r2SCAN predicts that AlLiSiO4 (Pc) has a self-trapped hole (STH) level above Ev of 2.55 eV, an EST (hole) of 1.03 eV and an O-site self-trapped hole (STH) level above the valence band edge of 2.55 eV.
r2SCAN predicts that Na2Ba2O6 (C2/m) has a self-trapped hole (STH) level above Ev of 2.61 eV and an EST (hole) of 1.14 eV.
r2SCAN predicts that RaSr2(O2)3 (C2/m) has a self-trapped hole (STH) level above Ev of 2.60 eV and an EST (hole) of 1.12 eV.
r2SCAN gives Sn6SiO8 (P63mc) a self-trapped hole (STH) level above Ev of 0.77 eV and an EST (hole) of 0.53 eV.
r2SCAN predicts that YAg3Si2O7 (P63/m) has a self-trapped hole (STH) level above Ev of 2.28 eV and an EST (hole) of 1.20 eV.
r2SCAN+rVV10 gives CsRbSH2Se (P4) a self-trapped hole (STH) level above Ev of 1.82 eV and an EST (hole) of 0.49 eV.
r2SCAN+rVV10 gives H6O13N4 (P21) a self-trapped hole (STH) level above Ev of 3.32 eV and an EST (hole) of 1.47 eV.
r2SCAN predicts that AgB3O5 (P212121) has a self-trapped hole (STH) level above Ev of 0.89 eV and an EST (hole) of 0.28 eV.